Computed values

When a pair of substitutional tantalum (replacing molybdenum) and interstitial hydrogen atoms in Mo (Im-3m) (108-site supercell) is calculated with DFT-r2SCAN, the pair separation r(Ta–H) for the most stable structure identified is 2.85 Å.